First-principles data

boron nitride in F-43m, native boron interstitial (B_i), charge 0, spin 1/2, about C2v symmetry, nucleus: B with 1 N at 1.28 Å and 2 B at 1.55 Å, part of the defect, 1.28 Å from the atom with the most spin
functional: r²SCAN on HSE06 geometries
remark: in a test radical the isotropic part was over 25% off the all-electron value
isotropic hyperfine parameter a for ¹¹B: -45.5 MHz
¹¹B anisotropic hyperfine constant b (A∥ = a + 2b): 17.3 MHz